[RPBE] monoclinic potassium metaniobate (KNbO3) (space group Pm), neutral O vacancy (6-fold site), supercell of 30 atoms: computed widest band gap in the vicinity of the Fermi level = 1.709 eV, computed occupied-unoccupied gap = 0.000 eV
[LDA (VWN)] YInAl2O6 (space group R3) (remark: doubtful: it includes the strain energy of another functional's geometry): excess enthalpy over a mechanical mixture of R32 InAlO3 and R32 YAlO3 = -8.660 meV/atom
[PBEsol] δ-dinickel silicide, (100) facet, 4.9 Å thin film: average nearest-neighbor distance ⟨dNN⟩ = 2.284 Å, vertical distance between the film's topmost and bottommost nuclei = 4.019 Å, shortest interatomic distance = 2.235 Å
[vdW-DF-cx] Zr4CuHg (space group P4/mmm), (101) surface, 9.3 Å film (remark: doubtful: it includes the strain energy of another functional's geometry): surface energy γ = 2.26 J m⁻²